According to DFT (r2SCAN), antiperovskite Sc3InN (-1.2% uniaxial strain along [110]) has a DOS near E_F (about ±0.2 eV) of 0.471 states/eV per atom, an E_strain of 1.721 meV atom⁻¹ and a uniaxial tensile stress (negative in compression) of -2.650 GPa. At the DFT (r2SCAN) level, lanthanum iron zinc oxide (La2FeZnO6) [R-3] (at 15 GPa) shows a DOS near E_F (about ±0.2 eV) of 0.128 states/eV per atom, a spin polarization near the Fermi level of 99.72 % and a largest atomic spin magnetic moment of 3.375 Bohr magnetons. At the HISS level, Mg5Cu3 intermetallic [Cmmm] shows a DOS near E_F (about ±0.2 eV) of 0.259 states/eV per atom. At the DFT (PBEsol) level, Sc4InAl intermetallic [P-6m2] (+3% shear strain between [0001] and [1-100]) shows a DOS near E_F (about ±0.2 eV) of 1.366 states/eV per atom, an E_strain of 2.867 meV atom⁻¹ and a shear stress τ of 1.422 GPa. According to HSE12, TiIrRhAl intermetallic [I-4m2] has a DOS near E_F (about ±0.2 eV) of 0.182 states/eV per atom and a mean Fermi velocity ⟨v_F⟩ of 8.904 10⁵ m/s. At the DFT (r2SCAN) level, AgSn2 intermetallic [I4/mcm] shows a DOS near E_F (about ±0.2 eV) of 0.378 states/eV per atom. At the DFT (PBEsol) level, PdNiAuSn intermetallic [I-4m2] shows a DOS near E_F (about ±0.2 eV) of 0.570 states/eV per atom, a mean Fermi velocity ⟨v_F⟩ of 6.004 10⁵ m/s, a G_VRH of 22.13 GPa, an E_Hill of 63.62 GPa, a single-crystal elastic constant C11 of 202.4 GPa and a single-crystal elastic constant C12 of 136.6 GPa. According to MS-PBEl, Pd4InGaAl4 intermetallic [C2/m] (at 3 GPa) has a DOS near E_F (about ±0.2 eV) of 0.247 states/eV per atom. According to DFT (r2SCAN), Ir4Cu3 intermetallic [R3] (at 10 GPa) has a DOS near E_F (about ±0.2 eV) of 0.882 states/eV per atom. At the hybrid DFT (HSE06) level, Ti2NiAl3 intermetallic [R-3m] (remark: doubtful: a missing or small moment may come from starting with too little spin, or none) shows a DOS near E_F (about ±0.2 eV) of 0.575 states/eV per atom. According to DFT (r2SCAN), cesium vanadium sulfide (CsVS2) [C2/c] (on the lattice of CsVSe2) has a DOS near E_F (about ±0.2 eV) of 0.365 states/eV per atom, a spin polarization near the Fermi level of 100 % and a largest atomic spin magnetic moment of 1.786 Bohr magnetons. At the DFT (r2SCAN) level, magnesium nickel nitride (Mg2NiN2) [C2/m] (+3% biaxial strain in the (001) plane) shows a DOS near E_F (about ±0.2 eV) of 0.118 states/eV per atom, an E_strain of 16.02 meV atom⁻¹ and an average in-plane stress (tensile positive) of 6.801 GPa. According to DFT (PBEsol), TiNbPt6 [P4/mmm] has a DOS near E_F (about ±0.2 eV) of 1.098 states/eV per atom, a G_VRH of 108.8 GPa, an E_Hill of 288.1 GPa, a single-crystal elastic constant C11 of 385.2 GPa, a single-crystal elastic constant C12 of 217.2 GPa and a single-crystal elastic constant C13 of 215.0 GPa. According to DFT-LDA, CoPtNi intermetallic [Imm2] has a DOS near E_F (about ±0.2 eV) of 0.980 states/eV per atom, a mean Fermi velocity ⟨v_F⟩ of 3.177 10⁵ m/s, a spin polarization near the Fermi level of -57.15 % and a largest atomic spin magnetic moment of 1.773 Bohr magnetons. According to DFT (r2SCAN), SnTiGe2Te2 [P4mm] has a DOS near E_F (about ±0.2 eV) of 0.425 states/eV per atom. At the optB88-vdW level, InGeSb [Cm] shows a DOS near E_F (about ±0.2 eV) of 0.542 states/eV per atom and a mean Fermi velocity ⟨v_F⟩ of 10.07 10⁵ m/s.